Calculated properties

Task: estimate the r²SCAN + spin-orbit coupling result for YKTe2 [#166].
Answer: undoped conductivity over relaxation time (600 K) 1.5e-05 ×10¹⁸ per Ω m s

Q: What does HSE06 + spin-orbit coupling give for Ga2Ca2Se2S3 [#164]?
A: The undoped conductivity over relaxation time (a, 900 K) is 8.5e-05 ×10¹⁸ per Ω m s and the undoped conductivity over relaxation time (c, 900 K) is 8.8e-06 ×10¹⁸ per Ω m s.

Q: What does HSE06 + spin-orbit coupling give for Bi2WO6 [P42/mnm]?
A: The undoped conductivity over relaxation time (900 K) is 2.3e-05 ×10¹⁸ per Ω m s.

Q: What does r²SCAN + spin-orbit coupling give for Hg4ZnTe5 [R3m] (remark: The undoped crystal's own electrons and holes change the coefficient by 10 μV/K or more up to 10¹⁹ per cm³ at 300 K, up to 10¹⁹ at 600 K and up to 10²⁰ at 900 K, and the second set's often at heavier doping and lower temperature too. Those values, of which some even have their sign reversed, hang on the overlap, and on giving electrons and holes the same relaxation time. r2SCAN can close a real gap)?
A: The undoped conductivity over relaxation time (c, 300 K) is 0.33 ×10¹⁸ per Ω m s, the undoped conductivity over relaxation time (c, 600 K) is 1.0 ×10¹⁸ per Ω m s and the undoped conductivity over relaxation time (c, 900 K) is 1.9 ×10¹⁸ per Ω m s.

Task: estimate the r²SCAN + spin-orbit coupling result for ZnSb2O6 [P42/mnm].
Answer: undoped conductivity over relaxation time (900 K) 0.00053 ×10¹⁸ per Ω m s

Task: estimate the HSE06 + spin-orbit coupling result for Zn2Sr2O2TeS [#156].
Answer: undoped conductivity over relaxation time (600 K) 1.3e-05 ×10¹⁸ per Ω m s

Q: What does r²SCAN + spin-orbit coupling give for InScS3 [#36]?
A: The undoped conductivity over relaxation time (a, 900 K) is 3.8e-05 ×10¹⁸ per Ω m s, the undoped conductivity over relaxation time (b, 900 K) is 4.6e-05 ×10¹⁸ per Ω m s and the undoped conductivity over relaxation time (c, 900 K) is 4e-05 ×10¹⁸ per Ω m s.

Q: What does HSE06 + spin-orbit coupling give for HgZn3O4 [Pmn21]?
A: The undoped conductivity over relaxation time (a, 600 K) is 4.4e-05 ×10¹⁸ per Ω m s, the undoped conductivity over relaxation time (b, 600 K) is 4e-05 ×10¹⁸ per Ω m s and the undoped conductivity over relaxation time (c, 600 K) is 4.1e-05 ×10¹⁸ per Ω m s.

Q: What does r²SCAN + spin-orbit coupling give for Bi2Sr5OS [#123] (remark: The undoped crystal's own electrons and holes change the coefficient by 10 μV/K or more up to 10¹⁸ per cm³ at 900 K, and the second set's often at heavier doping and lower temperature too. Those values hang on the gap, and on giving electrons and holes the same relaxation time. r2SCAN usually makes a gap too narrow. HSE06 gives these bands a gap of 0.90 eV)?
A: The undoped conductivity over relaxation time (a, 300 K) is 1.5e-06 ×10¹⁸ per Ω m s and the undoped conductivity over relaxation time (c, 300 K) is 1.8e-07 ×10¹⁸ per Ω m s.

Q: What does r²SCAN + spin-orbit coupling give for BaSrBi2O6 [P21] (remark: The undoped crystal's own electrons and holes change the coefficient by 10 μV/K or more up to 10¹⁸ per cm³ at 600 K and up to 10¹⁹ at 900 K, and the second set's often at heavier doping and lower temperature too. Those values, of which some even have their sign reversed, hang on the gap, and on giving electrons and holes the same relaxation time. r2SCAN usually makes a gap too narrow. HSE06 gives these bands a gap of 1.01 eV)?
A: The undoped conductivity over relaxation time (300 K) is 3.6e-05 ×10¹⁸ per Ω m s.

Task: estimate the r²SCAN + spin-orbit coupling result for Ga2AlSb3 [I-4m2] (remark: The undoped crystal's own electrons and holes change the coefficient by 10 μV/K or more up to 10¹⁹ per cm³ at 900 K, and the second set's often at heavier doping and lower temperature too. Those values hang on the gap, and on giving electrons and holes the same relaxation time. r2SCAN usually makes a gap too narrow. HSE06 gives these bands a gap of 0.96 eV).
Answer: undoped conductivity over relaxation time (300 K) 3.6e-06 ×10¹⁸ per Ω m s

Q: What does r²SCAN + spin-orbit coupling give for Ag2SiS3 [#14]?
A: The undoped conductivity over relaxation time (best conducting, 900 K) is 0.00011 ×10¹⁸ per Ω m s, the undoped conductivity over relaxation time (second, 900 K) is 9.9e-05 ×10¹⁸ per Ω m s and the undoped conductivity over relaxation time (third, 900 K) is 9.2e-05 ×10¹⁸ per Ω m s.

Q: What does HSE06 + spin-orbit coupling give for Ag2GeO3 [P212121]?
A: The undoped conductivity over relaxation time (600 K) is 2.6e-05 ×10¹⁸ per Ω m s.

Q: What does r²SCAN + spin-orbit coupling give for chalcostibite-type CuSbSe2 (remark: The undoped crystal's own electrons and holes change the coefficient by 10 μV/K or more up to 10¹⁸ per cm³ at 600 K and up to 10²⁰ at 900 K, and the second set's often at heavier doping and lower temperature too. Those values, of which some even have their sign reversed, hang on the gap, and on giving electrons and holes the same relaxation time. r2SCAN usually makes a gap too narrow)?
A: The undoped conductivity over relaxation time (a, 300 K) is 1.1e-05 ×10¹⁸ per Ω m s, the undoped conductivity over relaxation time (b, 300 K) is 1e-05 ×10¹⁸ per Ω m s and the undoped conductivity over relaxation time (c, 300 K) is 5.2e-06 ×10¹⁸ per Ω m s.

Q: What does r²SCAN + spin-orbit coupling give for Ca2Ba3Si2N6 [#15]?
A: The undoped conductivity over relaxation time (best conducting, 900 K) is 3.9e-05 ×10¹⁸ per Ω m s, the undoped conductivity over relaxation time (second, 900 K) is 3e-05 ×10¹⁸ per Ω m s and the undoped conductivity over relaxation time (third, 900 K) is 1.5e-05 ×10¹⁸ per Ω m s.

Task: estimate the HSE06 + spin-orbit coupling result for TeSe5 [C2].
Answer: undoped conductivity over relaxation time (best conducting, 600 K) 5.5e-05 ×10¹⁸ per Ω m s, undoped conductivity over relaxation time (second, 600 K) 2.6e-05 ×10¹⁸ per Ω m s and undoped conductivity over relaxation time (third, 600 K) 2.4e-05 ×10¹⁸ per Ω m s

Q: What does HSE06 + spin-orbit coupling give for Sn2Be2AsP3 [#5]?
A: The undoped conductivity over relaxation time (best conducting, 900 K) is 0.0013 ×10¹⁸ per Ω m s, the undoped conductivity over relaxation time (second, 900 K) is 0.0012 ×10¹⁸ per Ω m s and the undoped conductivity over relaxation time (third, 900 K) is 0.00048 ×10¹⁸ per Ω m s.

Task: estimate the r²SCAN + spin-orbit coupling result for Sr2Mg2As3 [C2/m] (remark: The undoped crystal's own electrons and holes change the coefficient by 10 μV/K or more up to 10¹⁸ per cm³ at 600 K and up to 10¹⁹ at 900 K, and the second set's often at heavier doping and lower temperature too. Those values hang on the gap, and on giving electrons and holes the same relaxation time. r2SCAN usually makes a gap too narrow. HSE06 gives these bands a gap of 1.00 eV).
Answer: undoped conductivity over relaxation time (300 K) 3.7e-06 ×10¹⁸ per Ω m s

Task: estimate the r²SCAN + spin-orbit coupling result for Ti2Sr3O5F4 [#139].
Answer: undoped conductivity over relaxation time (a, 900 K) 5.4e-05 ×10¹⁸ per Ω m s

Q: What does HSE06 + spin-orbit coupling give for AlTa3C2 MAX phase?
A: The undoped conductivity over relaxation time (c, 300 K) is 22 ×10¹⁸ per Ω m s, the undoped conductivity over relaxation time (c, 600 K) is 29 ×10¹⁸ per Ω m s and the undoped conductivity over relaxation time (c, 900 K) is 38 ×10¹⁸ per Ω m s.

Task: estimate the r²SCAN + spin-orbit coupling result for CdZn3O4 [P3m1] (remark: The undoped crystal's own electrons and holes change the coefficient by 10 μV/K or more up to 10¹⁸ per cm³ at 600 K and up to 10¹⁹ at 900 K, and the second set's often at heavier doping and lower temperature too. Those values, of which some even have their sign reversed, hang on the gap, and on giving electrons and holes the same relaxation time. r2SCAN usually makes a gap too narrow. HSE06 gives these bands a gap of 1.70 eV).
Answer: undoped conductivity over relaxation time (a, 300 K) 3.8e-05 ×10¹⁸ per Ω m s and undoped conductivity over relaxation time (c, 300 K) 3.7e-05 ×10¹⁸ per Ω m s

Q: What does HSE06 + spin-orbit coupling give for PbO2 [#12]?
A: The undoped conductivity over relaxation time (600 K) is 0.0079 ×10¹⁸ per Ω m s and the undoped conductivity over relaxation time (900 K) is 0.17 ×10¹⁸ per Ω m s.

Q: What does HSE06 + spin-orbit coupling give for LaS2 [Pnma]?
A: The undoped conductivity over relaxation time (600 K) is 2.4e-05 ×10¹⁸ per Ω m s.

Task: estimate the r²SCAN + spin-orbit coupling result for MnAgO4 [#14] (remark: The undoped crystal's own electrons and holes change the coefficient by 10 μV/K or more up to 10¹⁸ per cm³ at 600 K and up to 10²⁰ at 900 K, and the second set's often at heavier doping and lower temperature too. Those values hang on the gap, and on giving electrons and holes the same relaxation time. r2SCAN usually makes a gap too narrow. HSE06 gives these bands a gap of 1.41 eV).
Answer: undoped conductivity over relaxation time (300 K) 4.3e-06 ×10¹⁸ per Ω m s